formula & system & functional & result \\
\hline
(10-10) face of AlN with no adsorbed species & recoil ejection of Al from the surface, outward normal impulse on the aluminum atom, bound to the surface via 3 nitrogen neighbors and recessed 0.21 Å from the highest atom, recoil energy 13.92 eV, one trajectory in a 0.93 nm² cell at 0 K & r2SCAN molecular dynamics & upward displacement of the Al atom at 54.19 fs 3.54 Å; upward displacement of the Al atom at 67.59 fs 4.04 Å; upward displacement of the Al atom at 83.06 fs 4.53 Å \\
bare (100) face of Al & recoil ejection of Al from the surface, kick 25° from the outward normal at a random open azimuth to the Al atom, which has 8 Al-Al bonds to the surface and is outermost, 1.27 nm² cell at 0 K, one trajectory after a recoil of 5.666 eV & r2SCAN molecular dynamics & upward displacement of the Al atom at 9.88 fs 0.56 Å; upward displacement of the Al atom at 18.82 fs 1.05 Å; upward displacement of the Al atom at 28.19 fs 1.54 Å; upward displacement of the Al atom at 38.02 fs 2.02 Å; upward displacement of the Al atom at 50.18 fs 2.57 Å; upward displacement of the Al atom at 61.33 fs 3.01 Å \\